r²SCAN run on alpha-quartz silicon(IV) oxide, N substitutional on O (N_O), charge +1, C1 symmetry, atom: the defect's N, with 2 Si as neighbours finished: on-site force constant (stiffest axis, with all other atoms held) = 34.5 eV/Å², on-site force constant (middle axis, with all other atoms held) = 6.56 eV/Å², on-site force constant (softest axis, with all other atoms held) = 4.92 eV/Å²
r²SCAN+rVV10 run on non-crystalline Ta₂O₅ with 4.7 surface OH groups per square nanometer, reaction Ru(PhEt)(Et-chd) → Ru(PhEt)* + Et-chd (Ru(PhEt)(Et-chd) = (1-ethyl-1,4-cyclohexadiene)(ethylbenzene)ruthenium), cell footprint 1.27 nm² (remark: not checked against measurements; one patch of a glass that a learned potential made; the slab has a lower form) finished: reaction energy (from the separated reactants to the adsorbed products) = 0.28 eV, reaction energy (from the separated reactants to the separated products) = 0.76 eV, desorption energy of the gaseous product = 0.48 eV
HISS + transition-state theory with a kT/h prefactor run on a regular Al-O bond near the interface of amorphous HfO2 on amorphous Al2O3, 0.3 Å into the amorphous Al2O3 from interface 2, total charge 0, reaction: among the atoms of Al-O + H2, a step that breaks H-H and forms Hf-H, Hf-H and O-H (remark: one path at one site in one model; a more direct path may be much lower; not checked against measurements) finished: log10 of the zero-point-corrected forward rate per second (at 125 °C) = -4.6, log10 of the zero-point-corrected forward rate per second (at 400 °C) = 2.8, log10 of the zero-point-corrected reverse rate per second (at 125 °C) = 6.9, log10 of the zero-point-corrected reverse rate per second (at 400 °C) = 9.6
HSE06 on r²SCAN geometries run on amorphous In-Ga-Zn-O (In:Ga:Zn = 5:1:6), In atom (bonded to 6 O; to 5 O without the defect; 3.89 Å from the defect) at interstitial H (charge +1; as a hydroxyl; nearest metals Zn at 2.5 Å, In at 2.6 Å, In at 2.7 Å, In at 3.1 Å and Ga at 3.2 Å) (remark: such values missed their lab check, which had only other elements; a learned potential made the glass) finished: quadrupole coupling C_Q of ¹¹⁵In = 273 MHz
r²SCAN-D4/SMD//B3LYP-D4 with no outer waters run on displacement of 2 H₂O from [In(C₂H₄NO₂)(H₂O)₄]²⁺(aq) by C₂H₄NO₂⁻(aq) to form [In(C₂H₄NO₂)₂(H₂O)₂]⁺(aq), ligand, in any protonation state: glycinate (remark: the same calculation in ωB97M-V/SMD missed its lab check; the method's mean absolute error on like measurements is 8.8 log units) finished: log10 of the binding constant at 25 °C = 16.4
PBEsol (partly with r²SCAN force constants) + T-matrix and Boltzmann transport run on gallium monophosphide, Mg interstitial defect (Mgᵢ), charge +2, defect conc. 1E20 cm-3, w/o free-carrier scattering (remark: the same calculation in r2SCAN missed its lab check on dopants that give free carriers; the defect's scattering is probably a little low) finished: lattice thermal conductivity at 300 K (free paths limited by boundaries to 20 nm) = 6.01 W/(m K), lattice thermal conductivity at 300 K (free paths limited by boundaries to 100 nm) = 13.1 W/(m K), lattice thermal conductivity at 300 K (free paths limited by boundaries to 1000 nm) = 29.9 W/(m K)
LAK on r²SCAN geometries run on amorphous In-Ga-Zn-O (In:Ga:Zn = 1:3:2), O atom (bonded to 1 In, 1 Ga and 2 Zn; 3.05 Å from the defect) at an O vacancy (charge +2; the missing O was bonded to 1 In, 1 Ga and 1 Zn; nearest metals Zn at 2.4 Å, In at 2.5 Å, Ga at 2.8 Å, Zn at 3.1 Å and Zn at 3.3 Å) (remark: such values missed their lab check; a learned potential made the glass) finished: quadrupole coupling C_Q of ¹⁷O = -1.86 MHz
r²SCAN run on Cl at an interstitial site in amorphous In-Ga-Zn oxide (In:Ga:Zn = 1:1:2 at. ratio), site optimized at q = -1 to chloride, Cl bound to Ga, In and In neighbors at 2.61, 2.62 and 2.70 Å respectively, ε_F at the CBM, Cl chemical potential from ½Cl₂ (remark: a learned potential made the glass; not checked against measurements; one site in one model) finished: formation energy (charge -1) = -1.16 eV
r²SCAN run on D019 MoRh₃ (P6₃/mmc), relaxed using the r2SCAN functional finished: ballistic conductance per area (across the (0001) plane) = 0.857 ×10¹⁵ S/m², ballistic conductance per area (across the (10-10) plane) = 0.751 ×10¹⁵ S/m², ballistic conductance per area (across the (11-20) plane) = 0.756 ×10¹⁵ S/m², ballistic conductance per area (across the (10-11) plane) = 0.882 ×10¹⁵ S/m²
harmonic transition-state theory on rev-vdW-DF2 run on SiHI* → SiH* + I* on Cu(111) (remark: this method missed its lab check on barriers) finished: log10 of the forward rate constant in s⁻¹ (200 °C) = 11.8, log10 of the forward rate constant in s⁻¹ (300 °C) = 11.9, log10 of the forward rate constant in s⁻¹ (400 °C) = 11.9, log10 of the backward rate constant in s⁻¹ (300 °C, per site at unit coverages) = 8.3
r²SCAN run on amorphous In-Ga-Zn-O (In:Ga:Zn = 3:2:1), Ga atom (bonded to 4 O; 3.36 Å from the defect) at an O vacancy holding one H (charge +1; as H on metal; the missing O was bonded to 2 In and 2 Ga; nearest metals In at 2.0 Å, Ga at 2.3 Å, In at 2.3 Å, Ga at 2.4 Å and In at 2.9 Å) (remark: not checked against measurements; a learned potential made the glass; without the cell's charged background, about 0.2 eV higher per unit of positive charge; with the core hole its sign may differ) finished: initial-state Ga 1s binding-energy shift (relative to its element's mean in the defect-free film) = 0.16 eV, initial-state Ga 1s binding-energy shift (relative to the same atom without the defect) = 0.10 eV
PBEsol on rescaled r²SCAN geometries run on TiSi2 (Fddd), S trapped at a vacancy of Ti, S next to 4 Ti and 6 Si, one Si atom moved from its own site to a site of Ti, including the vacancy's formation, S taken from S2 gas, removed Ti referred to the pure element (remark: not checked against measurements) finished: solution energy (without zero-point energy) = 2.98 eV, solution energy (with zero-point energy from r2SCAN) = 3.00 eV
r²SCAN + dilute-defect thermodynamics run on rhodium aluminide (Pm3̄m), Rh-site vacancy (V_Rh) (remark: not checked against measurements) finished: effective formation energy at low temperature (stoichiometric crystal) = 0.82 eV
r²SCAN+rVV10//rev-vdW-DF2 run on reaction (MeCp)* → cyclo[C(CH2)CHCHCHCH]* + H* on Sc/Si-terminated ScSi(010) (axes c < a < b) (remark: not checked against measurements) finished: reaction energy (each species adsorbed separately) = 0.04 eV
LAK + defect scattering theory run on trimolybdenum silicide (Pm3̄n), hydrogen displaced off-center from the molybdenum lattice site (remark: not checked against measurements) finished: residual resistivity in the dilute limit = 19.2 μΩ cm per at.%
GGA-PBEsol run on wurtzite AlN doped with 33.3% In on the cation sites, (0001) film under -1% biaxial strain, one quasirandom Al₃₂In₁₆N₄₈ supercell, lowest of the unconstrained polarization-reversal paths found, 48 f.u. reversed (remark: not checked against measurements) finished: switching barrier = 96.1 meV per formula unit
r²SCAN+rVV10 run on clean W(110) surface, reaction MoCp2H2 → MoH(C5H5)2* + H* (MoCp2H2 = bis(cyclopentadienyl)dihydridomolybdenum) at a full inhibitor layer of bis(dimethylamino)dimethylsilane (bound by SiMe2(NMe2)2 → SiC4H12N* + C2H6N*; 1.3 per nm²), cell footprint 1.48 nm² (remark: not checked against measurements; the inhibitors move aside, over an unknown barrier) finished: reaction energy (from the separated reactants to the adsorbed products) = 0.30 eV
a collision-limit estimate on r²SCAN-D4//PBE0-D3(BJ) run on gas-phase reaction Mn(acac)2 → Mn(acac) + acac, acac: acetylacetonato (remark: not checked against measurements) finished: log10 of an upper bound on the high-pressure rate constant in s⁻¹ (200 °C) = -26.7, log10 of an upper bound on the high-pressure rate constant in s⁻¹ (300 °C) = -18.4, log10 of an upper bound on the high-pressure rate constant in s⁻¹ (400 °C) = -12.6
transition-state theory on r²SCAN+rVV10 run on amorphous HfO2 with 6.7 OH per nm², reaction O-H* + HfCl4 → O-HfCl3* + HCl at a full inhibitor layer of butanethiol (bound by BuSH + OH* → C4H9S* + H2O; 3.3 per nm²), less one molecule per cell,, 1.19 nm² cell, gas at 10 Pa (remark: not checked against measurements; one patch of a glass that a learned potential made; the separated products may be too high; with estimated vibrations) finished: Arrhenius activation energy of desorption of the gaseous product (250 °C) = 0.56 eV, log10 of the prefactor of desorption of the gaseous product in s⁻¹ (250 °C) = 14.2, log10 of the rate constant of desorption of the gaseous product in s⁻¹ (250 °C) = 8.9
transition-state theory on r²SCAN+rVV10 run on bare Ru(0001), tetrakis(ethylmethylamido)hafnium adsorbed on a full inhibitor layer of bis(dimethylamino)dimethylsilane (bound by SiMe2(NMe2)2 → SiC6H17N2* + ½ H2; 1.9 per nm²), less one molecule per cell,, 1.57 nm² cell (remark: not checked against measurements; with estimated vibrations) finished: Arrhenius activation energy of molecular desorption (250 °C) = 1.31 eV, log10 of the prefactor of molecular desorption in s⁻¹ (250 °C) = 20.4, log10 of the rate constant of molecular desorption in s⁻¹ (150 °C) = 4.8, log10 of the rate constant of molecular desorption in s⁻¹ (250 °C) = 7.8, log10 of the rate constant of molecular desorption in s⁻¹ (350 °C) = 9.8
r²SCAN on HSE06 geometries run on indium gallium zinc oxide (P2/m), W substitutional on In next to a Ga-site vacancy (W_In–V_Ga), Ga and Zn ordered in rows, charge +1, spin 1/2, on the In site with 6 O at a mean 2.19 Å, about C1 symmetry, nucleus: Zn with 4 O at 1.95 to 2.00 Å, 1.96 Å from the atom with the most spin (remark: not fully relaxed) finished: quadrupole coupling eQVzz/h of ⁶⁷Zn = -8.62 MHz, net spin on the atom (in its Voronoi cell) = 0.019 electrons
PBE0-D3(BJ)//ωB97X-D3(BJ) run on the gas-phase dissociation SnH3(NMe2) → SnH3 + NMe2 (remark: not checked against measurements) finished: bond dissociation energy at 0 K = 2.40 eV
r²SCAN run on amorphous In-Ga-Zn-O (In:Ga:Zn = 1:3:6), Zn atom (bonded to 4 O; 3.79 Å from the defect) at an O vacancy (charge 0; the missing O was bonded to 1 Ga and 3 Zn; nearest metals Zn at 1.4 Å, Zn at 1.6 Å, Zn at 2.0 Å, Ga at 2.5 Å and Zn at 2.9 Å) (remark: such values missed their lab check; a learned potential made the glass) finished: quadrupole coupling C_Q of ⁶⁷Zn = 37.9 MHz, field-gradient asymmetry η = 0.89
HSE06 (relaxed in HSE06) run on one Cl atom replacing one O atom in amorphous In-Ga oxide (In:Ga atomic ratio 1:1), mean over sites, Fermi level at the conduction band minimum, against ½Cl₂ and ½O₂ (remark: a learned potential made the glass; not checked against measurements) finished: formation energy (charge +1) = 2.19 eV